HSE06 hybrid DFT run on Ag1 P2 S6 V1 [P2/c] finished: calculated smallest direct band-gap energy Eg,dir = 1.59 eV